BeAg2SnS4 (100) (space group I-4), 14.1 Å thick
functional: r²SCAN+D3(BJ)
remark: doubtful: it includes the strain energy of another functional's geometry
surface energy: 1.0 J m⁻²

Mg8Pt2Ni (110) (space group C2/m), 12.8 Å thick
functional: MACE-MPA-0 (machine-learned potential)
surface energy: 0.9 J m⁻²

RhCo5Ni2 (100) (space group Pmmn), 4.0 Å thick
functional: DFT (r2SCAN)
remark: doubtful: it includes the strain energy of another functional's geometry
surface energy: 2.1 J m⁻²

Mg2Cd2STe3 (010) (space group Cm), 4.4 Å thick
functional: hybrid DFT (HSE06)
surface energy: 0.3 J m⁻²

MnAu2Sn6 (space group Immm), (001) surface, 14.3 Å film
functional: DFT (PBEsol)
surface energy: 0.5 J m⁻²

Sc3Hf2N4 (001) (space group C2/m), 6.7 Å thick
functional: DFT (PBEsol)
surface energy: 2.3 J m⁻²

ScRu3Sn2 (10-10) (space group P-3m1), 7.8 Å thick
functional: DFT (r2SCAN)
surface energy: 2.1 J m⁻²

K2IrBr6 (space group C2/m), (001) surface, 5.9 Å film
functional: DFT (LDA)
remark: doubtful: it includes the strain energy of another functional's geometry
surface energy: 0.2 J m⁻²